| compound | space group | system | theory | remark | result |
|---|---|---|---|---|---|
| Sr2RuGa | R3m | - | AM05 | doubtful: it includes the strain energy of another functional's geometry | E$_{form}$ -0.12 eV/atom |
| PdTe2 | P-3m1 | Cr substituting for Pd, 1 in 9 | DFT (r2SCAN) | - | energy of substitution 0.06 eV |
| MnPd10 | C2/m | (100) surface, 13.4 Å film | vdW-DF2 | doubtful: it includes the strain energy of another functional's geometry | surface energy per unit area 1.14 J m-2 |
| ScIn$_2$GaN$_4$ | Cm | (010) slab, 6.4 Å film | HISS | - | EA 3.90 eV |
| PtSnSe | - | (100) film, about 9 Å thick, with Si for the outermost Sn | HISS | - | calculated band gap E$_g$ 0.68 eV |
| LaCuO$_3$ | Imma | neutral O monovacancy (5-fold site), 40-atom cell | DFT (r2SCAN) | - | electronic density of states near the Fermi level (within about 0.4 eV) 0.235 states/eV per atom |
| MgCd$_3$Te$_4$ | Pm | neutral Cd monovacancy (site 3 of 3), 32-atom cell | DFT-PBEsol | doubtful: the moment doesn't fit the electron count, so bands are partly filled on this k-mesh | net spin magnetic moment per cell 0.571 μ_B; largest atomic spin magnetic moment 0.091 μ_B |
| MnP-type nickel germanide | - | (010) slab, 6.9 Å film | MACE-MPA-0 (machine-learned potential) | - | surface energy per unit area 1.34 J m-2 |
| WMoGe$_2$ | P$\bar{6}$m2 | (11$\bar{2}$0) slab, 9.5 Å film | DFT-PBEsol | - | surface energy per unit area 2.35 J m-2 |
| In$_{12}$Se$_3$S | R$\bar{3}$m | - | DFT (r2SCAN) | - | electronic density of states near the Fermi level (within about 0.4 eV) 0.357 states/eV per atom; mixing energy relative to In$_3$Se and In$_3$S in the R$\bar{3}$m structure 2.110 meV atom⁻¹ |
| rock-salt SnSe | Fm-3m | Li substituting for Sn, 1 in 16 | DFT (r2SCAN) | - | a-axis length 5.979 Å; average distance from the impurity site to the 6 nearest atoms 2.929 Å; volume change per atom -2.127 % |
| KPO2F2 | Pnma | neutral O interstitial, 24-atom cell, from the pure elements | SCAN+rVV10 | doubtful: it includes the strain energy of another functional's geometry | formation energy 1.67 eV |
| Hf$_5$Fe$_4$Pd | P4/mmm | (110) slab, 8.7 Å film | DFT-PBEsol | - | E$_{vac}$ − E$_F$ 4.30 eV |
| O1-nickel dioxide | - | O-site Se, 1 in 18 | SOGGA | doubtful: it includes the strain energy of another functional's geometry | energy of substitution 0.92 eV |
| TiTaVNbO$_8$ | Pmm2 | - | optB88-vdW | - | net spin moment 0.21 μ_B/atom |
| TaNb$_2$Mo$_5$ | I4/mmm | (100) slab, 4.5 Å film | DFT-PBEsol | - | E$_{vac}$ − E$_F$ 4.50 eV |